With evGW0 from r2SCAN, we obtain for ScAlO3 perovskite a minimum vertical QP gap in eigenvalue-only self-consistent GW with fixed W (evGW0) of 8.36 eV.
Calculations on AlSiP in R3m with evGW0 from r2SCAN yield a minimum vertical QP gap in eigenvalue-only self-consistent GW with fixed W (evGW0) of 2.89 eV.
With evGW0 from r2SCAN, we obtain for Y4Al6O15 in C2/c, no. 15 a minimum vertical QP gap in eigenvalue-only self-consistent GW with fixed W (evGW0) of 7.15 eV.